Calculations on a Ga atom (bonded to 4 O; 3.48 Å from the defect) at an O vacancy (charge +2; the missing O was bonded to 1 In, 1 Ga and 1 Zn; nearest metals In at 2.2 Å, Zn at 2.7 Å, Ga at 2.8 Å, Zn at 3.0 Å and Zn at 3.2 Å) in reduced-density amorphous InGaZnO4 (ρ = 5.24 g cm⁻³) with r2SCAN (remark: not checked against measurements; a learned potential made the glass; without the cell's charged background, about 0.2 eV higher per unit of positive charge; with the core hole its sign may differ) yield a Ga 1s XPS binding energy shift (initial-state approximation) referenced to the mean of all Ga sites in the defect-free film of -0.11 eV and an initial-state chemical shift of the Ga 1s XPS binding energy from the same atom's defect-free value of 0.18 eV.